Computed values

With GGA-PBEsol, we obtain for MoN₂V (P3̄m1, No. 164) an E_form of -0.99 eV per atom.
With PET-MAD-S 1.6 (machine-learned potential), we obtain for Cu2CdTiS4 (I-42m) a lowest zone-centre optic mode frequency (negative when imaginary) of 58.49 1/cm.